Calculated properties

## SiI<sub>2</sub>N(CH<sub>3</sub>)<sub>2</sub> adsorbed on the Si-terminated HfSi(210) surface (b < c < a)
rev-vdW-DF2 results
remark: some starts fell apart, so it may be short-lived
d(Si_ads–Hf_surf), shortest: 2.64 Å
d(I_ads–Hf_surf), shortest: 2.93 Å
d(C–N) in the adsorbate: 1.46 Å
d(N–Si) in the adsorbate: 1.72 Å
longest intra-adsorbate Si-I bond length: 2.91 Å